DFT results

According to PBE, Sn2SSe3 (No. 164) (ε_[1-100] = +1%, uniaxial) has a theoretical electronic band gap of 0.47 eV.
At the PBEsol level, PdSeO4 (No. 15) shows a theoretical direct gap Eg,dir of 1.440 eV.